(101) surface of α-cristobalite SiO2 with 4.9 NH2 groups per nm², band of the rock of NH2 bonded to Si (mixed with the motion of the slab's own bonds; Si-N stretch of NH2 bonded to Si; 4 modes per cell) at the reacting site after the step N-H* + HfCl4 → N-HfCl3* + HCl, 1.6 nm² cell by HSE06-D3(BJ) (remark: not checked against measurements; one of several forms of this termination; the product may have lower forms) → infrared intensity (per cell, field normal to the surface) 100 km/mol
HfZrO4 (P21, monoclinic), interstitial K atom (K_i), an ordered alloy by HSE06 hybrid DFT (remark: a lower state may be missing; the carriers may be the host's own; this method missed its lab check on levels) → zero phonon line (hole capture at charge 0) 4.70 eV, relaxation energy (hole capture at charge 0) 1.24 eV, mean phonon energy (hole capture at charge 0) 59 meV, lower bound on the Huang Rhys factor (hole capture at charge 0) 21.1, classical barrier to nonradiative capture (hole capture at charge 0) 2.43 eV, emission peak if radiative (hole capture at charge 0) 3.47 eV